DFT results

According to r²SCAN+SOC, Ca3PtZn3 (P-1) has a density of states N(E) averaged over approximately E$_F$ ± 0.4 eV of 0.563 states/eV per atom.
According to WC, ZrTaCoNi$_3$ intermetallic (R3m) (remark: doubtful: the average over energy may be far from the value at the Fermi level itself, and can even change the other way) has a density of states N(E) averaged over approximately E$_F$ ± 0.4 eV of 1.128 states/eV per atom.
According to PBEsol, substitutional Sn on the Ta site (4-fold site) in B$_2$PTa$_5$ (Fmmm) (site fraction 1/20) has a density of states N(E) averaged over approximately E$_F$ ± 0.4 eV of 0.325 states/eV per atom.
At the HSE06 level, CsCl-type NpAs (Pm-3m) shows a density of states N(E) averaged over approximately E$_F$ ± 0.4 eV of 0.595 states/eV per atom, a spin polarization near the Fermi level of 83.47 % and a maximum local spin moment of 3.678 Bohr magnetons. Experimentally, NpAs (NaCl type, Fm-3m) has an ordered moment of 2.5 μB (single crystal, for Np, field-induced ferromagnetic state at 50 kOe, neutron diffraction).
According to r2SCAN, the cobalt nickel platinum selenide CoNi$_3$Pt$_4$Se$_{16}$ (P1) has a density of states N(E) averaged over approximately E$_F$ ± 0.4 eV of 0.299 states/eV per atom.
At the HSE06 level, GeNTi$_2$ (P6$_3$/mmc) shows a density of states N(E) averaged over approximately E$_F$ ± 0.4 eV of 0.431 states/eV per atom.
According to r²SCAN+SOC, a neutral Ru antisite on the Ti site (8-fold site) in Ti$_3$TaRu$_2$ intermetallic (P4/mmm) (24-atom simulation cell) has a density of states N(E) averaged over approximately E$_F$ ± 0.4 eV of 0.809 states/eV per atom.
At the HSE06 level, a neutral Pd-on-Rh antisite in Y5Rh2Pd (Fmmm) (32-atom cell) shows a density of states N(E) averaged over approximately E$_F$ ± 0.4 eV of 0.685 states/eV per atom.
According to LDA, S substituting for Br in ZrIBr2 (Cmcm) (1 in 16) has a density of states N(E) averaged over approximately E$_F$ ± 0.4 eV of 0.420 states/eV per atom.
According to PBEsol, substitutional Al on the B site in tungsten nickel boride W$_2$NiB$_2$ (Immm) (site fraction 1/14) has a density of states N(E) averaged over approximately E$_F$ ± 0.4 eV of 0.328 states/eV per atom.
According to r2SCAN, Ta$_4$CoNi intermetallic (Cmme) has a density of states N(E) averaged over approximately E$_F$ ± 0.4 eV of 0.855 states/eV per atom.
According to r²SCAN+SOC, substitutional Bi on the Ru site in ruthenium boride Ru$_2$B$_3$ (P6$_3$/mmc) (site fraction 1/16) has a density of states N(E) averaged over approximately E$_F$ ± 0.4 eV of 0.284 states/eV per atom.
According to r2SCAN, a neutral vacant N site in hexagonal antiperovskite Ba$_3$NNa (30-atom simulation cell) has a density of states N(E) averaged over approximately E$_F$ ± 0.4 eV of 0.844 states/eV per atom.
At the PBEsol level, a neutral vacant Hf site in Hf$_2$CoAl$_3$ intermetallic (P6$_3$/mmc) (36-atom simulation cell) shows a density of states N(E) averaged over approximately E$_F$ ± 0.4 eV of 0.837 states/eV per atom, a spin polarization near the Fermi level of 0.87 % and a maximum local spin moment of 0.454 Bohr magnetons.
According to mBEEF, the titanium silicide Ti$_{13}$Si$_3$ (Pmm2) has a density of states N(E) averaged over approximately E$_F$ ± 0.4 eV of 0.992 states/eV per atom.
At the r2SCAN level, substitutional Si on the As site (8-fold site) in lanthanum iridium indium arsenide La$_2$Ir$_4$InAs$_3$ (P$\bar{4}$m2) (site fraction 1/12) shows a density of states N(E) averaged over approximately E$_F$ ± 0.4 eV of 0.492 states/eV per atom.